Computed values

- orthorhombic Y4CuSn8 in No. 25: r2SCAN orbital-resolved DOS at E_F for Y 4d (eV⁻¹ per Y atom) 0.50, orbital-resolved DOS at E_F for Cu 3d (eV⁻¹ per Cu atom) 0.13, orbital-resolved DOS at E_F for Sn 5s (eV⁻¹ per Sn atom) 0.041, orbital-resolved DOS at E_F for Sn 5p (eV⁻¹ per Sn atom) 0.26
- orthorhombic CaNiGe2 in No. 71: r2SCAN average QTAIM atomic volume of Ca 13.1 Å3, average QTAIM atomic volume of Ni 15.6 Å3, average QTAIM atomic volume of Ge 21.5 Å3